Simulation summary

crystal	symmetry	case	functional	remark	result
aqueous oxidation of the Ge-Ge bond of Ge(OH)2-Ge on an edge of a ten-atom cage cut from germanium and capped with H, as on a (100) face (a cluster model of germanium) by H2O2	-	3 further explicit waters, etchant at 1 mol/L, one-step oxidation	r2SCAN-D4/SMD//B3LYP-D4	this method missed its lab check	free energy of the pre-reaction complex with respect to the isolated reactants at 25 °C 4.0 kJ/mol; Gibbs free energy of activation from the separated reactants, 2 × Ge–O formed, Ge–Ge and O–O broken, T = 25 °C 85.8 kJ/mol; ΔG(separated reactants → product complex) at 25 °C -354.5 kJ/mol
pristine (010) facet of Pnma NiSi (smallest lattice constant b)	-	N atom (bonded to H and 2 C, and to Si of the surface) of intact adsorbed pyrrole, coverage 0.89 per nm²	PBEsol ΔSCF on r2SCAN+rVV10 geometries	its lab check passed, but had no case like this; the thin slab distorts; the surface is metastable, as it has a lower form	binding energy of the N 1s photoemission line (zero at the Fermi level, calibrated using one measured line) 400.65 eV
GaN(0001), with NH2 on three in four of the top Ga atoms and NH3 on the rest, after adsorbing 5.7 HF per nm²	-	1.05 nm² cell	rev-vdW-DF2//r2SCAN+rVV10	the polar slab has an unscreened field	ΔE_vac vs. the unmodified surface (referenced to the potential deep in the slab) 0.32 eV
non-crystalline In–Ga–Zn oxide with [In]:[Ga]:[Zn] = 4:1:1	-	O atom (bonded to 3 In and 1 Ga; 3.62 Å from the defect) at an O vacancy (charge 0; the missing O was bonded to 3 In and 1 Zn; nearest metals In at 1.9 Å, In at 2.2 Å, Zn at 2.5 Å, In at 2.6 Å and Ga at 3.2 Å)	r²SCAN	not checked against measurements; a learned potential made the glass; with the core hole its sign may differ	initial-state O 1s core-level binding energy shift relative to the O average in the defect-free film 0.28 eV; initial-state contribution to the O 1s binding energy shift, referenced to the same atom with no defect present -0.14 eV
hydroxylated monoclinic HfO2(-111), with 2.3 terminal OH, 2.3 bridging OH and 2.3 H2O per nm²	-	reaction O-H* + SiCl4 → O-SiCl3* + HCl (first ligand exchange), 1.31 nm² cell	r2SCAN+rVV10	this method missed its lab check on barriers; a higher saddle may lie on the way; other bonds change too; the saddle covers only part of the step	transition-state energy above the adsorbed reactants 0.79 eV; ΔETS (vs. separated reactants) -0.22 eV; maximum rise in energy from any state to a later one on the full reaction and desorption profile 1.59 eV
CuAu-I ordered In0.5Ga0.5As	-	complex formed by substitutional silicon on the indium site and a gallium monovacancy, In and Ga in alternate (001) planes (the real alloy is mostly random), charge -2, atom: Si with 4 As at 2.36 to 2.44 Å, part of the defect	PBEsol ΔSCF on r2SCAN geometries	such values missed their lab check; one k-point can split like atoms by about 0.3 eV; the frozen core may make Si's shifts 10 to 20% too large	Si 2p BE shift referenced to the silicon-on-gallium defect with charge +1 -0.83 eV
ordered Hf0.5Zr0.5O2	Pc	substitutional yttrium on the zirconium site, polar orthorhombic phase, Hf and Zr in alternate (001) planes, charge 0, spin 1/2, about C1 symmetry, nucleus: O with 2 Hf at 2.05 to 2.28 Å and 1 Zr at 2.18 Å, 2.39 Å from the atom with the most spin	HSE06	a lower, rearranged state exists	¹⁷O principal hyperfine coupling constant (smallest in magnitude) 7.08 MHz; principal component of A(¹⁷O) with the second-largest magnitude 7.88 MHz; ¹⁷O HFC principal value Aii (greatest in magnitude) -123 MHz; A_iso^core(¹⁷O) 37.5 MHz
bare Al(111)	-	band of the symmetric Al-Si stretch of Si bonded to three Al and two C (mixed with the motion of the slab's own bonds; one mode per cell) at the reacting site after the step SiMe3* → SiMe2* + Me* (earlier: SiMe3(NMe2) dissociates at its bond to NMe2), 1.1 nm² cell	PBEsol	not checked against measurements; the product may have lower forms	infrared intensity per cell for polarization perpendicular to the surface 0.0 km/mol
free-standing TiO2(110) thin film (rutile, P42/mnm, 6 cation layers)	-	2×1 cell, bare, doped with 1 Y for Ti and 1 interstitial H per 38 Å² cell, dopants in the outermost cation layer	r2SCAN+rVV10	not checked against measurements	dopant-induced mean bond-vector change of cation layer 1 (layers counted from the face near the dopants) 0.23 Å; dopant-induced mean bond-vector change of cation layer 2 (layers counted from the face near the dopants) 0.08 Å; dopant-induced mean bond-vector change of cation layer 3 (layers counted from the face near the dopants) 0.04 Å; dopant-induced mean bond-vector change of cation layer 4 (layers counted from the face near the dopants) 0.02 Å; dopant-induced mean bond-vector change of cation layer 5 (layers counted from the face near the dopants) 0.01 Å; dopant-induced mean bond-vector change of cation layer 6 (layers counted from the face near the dopants) 0.00 Å
SiH3N(CH3)2 adsorbed on Ni-terminated δ-Ni2Si(100) (axes b < a < c) precovered with 22.9 Ni per nm²	-	1.05 nm² cell	optB88-vdW//rev-vdW-DF2	the same calculation in rev-vdW-DF2 missed its lab check on clean surfaces; a pose with a barely broken bond is lower; an adsorbed state may be short-lived; it may split as it lands	binding energy to the surface (negative if bound) -1.97 eV
Ni3Si	Pm-3m	complex formed by interstitial nitrogen and a nickel monovacancy	r2SCAN + defect scattering theory	not checked against measurements; may not be converged with the cell's size	Δρ0/c in the dilute limit 64.6 μΩ cm per at.%
non-crystalline In–Ga–Zn oxide with [In]:[Ga]:[Zn] = 3:1:2	-	O atom (bonded to 2 In and 1 Ga; 3.39 Å from the defect) at an O vacancy with one H 2.0 Å away (charge -1; as H on metal; the missing O was bonded to 3 In; the metals nearest to the vacant site are In at 1.7 Å, In at 1.7 Å, In at 2.2 Å, Ga at 3.6 Å and Ga at 3.6 Å)	LAK on r2SCAN geometries	such values missed their lab check; a learned potential made the glass; metals trap two of the electrons, and in HSE06 such forms are almost never as stable as charge +1	¹⁷O quadrupole coupling C_Q (eQV_zz/h) 5.29 MHz
N2O* → NO* + N* on acac-precovered Ru(0001) (2.5 acac/nm²)	-	1.59 nm² cell, acac: acetylacetonate	rev-vdW-DF2	not checked against measurements	energy of reaction with all species adsorbed separately -1.85 eV
protonolysis reaction In(CH3)3(g) + CH3CH2OH(g) → In(CH3CH2O)(CH3)2(g) + CH4(g)	-	-	PW6B95-D3(BJ)//ωB97X-D3(BJ)	the same calculation in ωB97M-V missed its lab check on activation energies	ΔH‡ (298 K, singlet path, vs. separated reactants) 32.0 kJ/mol
β-Ga2O3	C2/m	substitutional lead on the gallium site, on the Ga site with 6 O neighbours at a mean 2.00 Å, net spin 1 μB at charge 0 and 0 μB at charge -1	DD-r2SCAN	one charge is never the lowest (negative U); such barriers missed their lab check, and real ones can be far lower	classical barrier to electron trapping by the defect in charge state 0, from configuration-coordinate curves 0.04 eV; Marcus barrier height for electron trapping at the defect with charge 0 0.03 eV
fluorinated wurtzite ZnO(10-10), with 11.9 F per nm²	-	ligand transfer F* + BFCl2 → Cl* + BF2Cl, which hands Cl to a top Zn atom (originally bonded to 4 F and 1 O), 1.34 nm² cell	r2SCAN+rVV10	this method missed its lab check on barriers; a barrierless path may exist; the surface is metastable, as it has a lower form	ΔE‡ relative to the adsorbed state 0.09 eV; ΔETS (relative to the separated reactants) -1.09 eV; reverse activation energy from the adsorbed products 1.17 eV; effective activation energy Ea,eff (largest uphill climb from any state to a later one, desorption included) 1.08 eV